At the r2SCAN level, Nb₂Ge (No. 189) shows a DOS near E_F (about ±0.2 eV) of 0.916 states/eV per atom.
According to vdW-DF2, Sc₂Se₃ (scandium(III) selenide) (No. 11) (remark: doubtful) has an average electron effective mass of 0.95 m₀.